Calculated properties

[PET-MAD-S 1.6 (machine-learned potential)] AlB3As4 (Imm2) (remark: doubtful: it includes the strain energy of another functional's geometry): formation energy = 0.39 eV atom⁻¹
[PBEsol] Cs6AuCuO2 (P-6m2, #187): formation energy = -0.60 eV atom⁻¹
[PBE+D3(BJ)] VAsBr (P3m1, #156), uniaxial strain ∥ [1-100]: -1%: net magnetic moment μ = 0.23 Bohr magnetons per atom
[LDA] WMoO4 (P-6m2, #187), uniaxial strain ∥ [1-100]: +1%: lowest Γ-point phonon frequency excluding acoustic modes (imaginary reported as negative) = 31.71 cm^-1
[optB86b-vdW] Bi3SbTe6, ultrathin sheet (remark: doubtful: it includes the strain energy of another functional's geometry): formation energy = -0.12 eV atom⁻¹
[PET-OMat-S (machine-learned potential)] Cs5Cd2As3 (I4/mmm): V/N = 38.1 Å3/atom
[PBE] TaAs (I41md, #109), under biaxial strain of -1.5% in the (001) plane: E_strain = 7.573 meV per atom, mean in-plane stress σ∥ (positive = tensile) = -4.703 GPa
[rigid-ion Morse (force field)] alpha-Li2O, under biaxial strain of +1% in the (111) plane: lowest Γ-point phonon frequency excluding acoustic modes (imaginary reported as negative) = 469.8 cm^-1
[PBE] ScTaB4 (Pmmm, #47), under biaxial strain of -1.5% in the (001) plane: DOS near EF (about ±0.2 eV) = 0.114 states/eV per atom, E_strain = 8.688 meV per atom, mean in-plane stress σ∥ (positive = tensile) = -9.960 GPa
[LDA] WSnS4, ultrathin sheet: WF = 6.18 eV
[r2SCAN] SnO, ultrathin sheet, εxx = +3%, other strain components zero, x ∥ shortest lattice vector: average nearest-neighbour interatomic distance = 2.231 angstrom, distance between the outermost atomic planes = 2.318 angstrom, shortest O nearest-neighbour distance = 2.231 angstrom, longest center-to-vertex distance in the O coordination polyhedron = 2.250 angstrom
[PBEsol] Ga3Al2As4Sb (R3m, #160), under biaxial strain of +2.4% in the (0001) plane: cell parameter a = 4.172 angstrom, unit-cell parameter c = 49.38 angstrom, theoretical density = 4.581 g/cm³, average nearest-neighbour interatomic distance = 2.480 angstrom, shortest Al nearest-neighbour distance = 2.470 angstrom, longest center-to-vertex distance in the Al coordination polyhedron = 2.664 angstrom
[PBEsol] AgTlS (Pnma, #62): V/N = 23.0 Å3/atom
[PBEsol] InGaAl2N4 (P3m1, #156), (11-20) in-plane biaxial strain of +2%, no out-of-plane cell relaxation: average nearest-neighbour interatomic distance = 1.955 angstrom, shortest In nearest-neighbour distance = 2.091 angstrom, longest center-to-vertex distance in the In coordination polyhedron = 2.218 angstrom
[rigid-ion Morse (force field)] Sr2ZrTiO6 (Amm2, #38) (remark: doubtful): elastic stiffness coefficient c44 = 90.32 GPa, Poisson's ratio (Voigt–Reuss–Hill average) = 0.257, aggregate compressional wave velocity VP = 7.784 km s⁻¹, polycrystalline shear wave velocity = 4.453 km s⁻¹, θD from elastic constants = 621.5 K
[r2SCAN] Ba2YCu3O8 (P4/mmm, #123): cell parameter a = 3.885 angstrom, unit-cell parameter c = 11.42 angstrom, theoretical density = 6.574 g/cm³, average nearest-neighbour interatomic distance = 2.105 angstrom, shortest Y nearest-neighbour distance = 2.392 angstrom, longest center-to-vertex distance in the Y coordination polyhedron = 2.392 angstrom
[PBEsol] PbMgSSe (R3m): orientationally averaged effective hole mass (harmonic average) = 0.283 m0
[PBE] B2 GaRu: DOS near EF (about ±0.2 eV) = 0.893 states/eV per atom, Fermi velocity averaged over the Fermi surface = 4.786 10⁵ m/s
[SevenNet-l3i5 (machine-learned potential)] Cs2HgPBr6 (P4/mmm): B0 = 24 GPa
[r2SCAN] 2H-WSSe (remark: doubtful: it includes the strain energy of another functional's geometry): formation energy = -0.76 eV atom⁻¹
[PBE] CoAl (P-6m2): V/N = 12.3 Å3/atom
[PBE+D3] rock-salt NaCl (Fm-3m): calculated direct gap Eg,dir = 5.066 eV; vs measured: band gap = 8.8 eV (single crystal, approximate, from Wannier-Mott exciton series limit)
[SevenNet-l3i5 (machine-learned potential)] LuScTa2O8 (P2, #3): G_VRH = 63.62 GPa, aggregate Young's modulus Y (VRH) = 168.5 GPa, Poisson's ratio (Voigt–Reuss–Hill average) = 0.324, aggregate compressional wave velocity VP = 5.544 km s⁻¹, polycrystalline shear wave velocity = 2.827 km s⁻¹, θD from elastic constants = 408.1 K
[SevenNet-l3i5 (machine-learned potential)] NbOF2 (P4/mmm, #123): formation energy = -2.71 eV atom⁻¹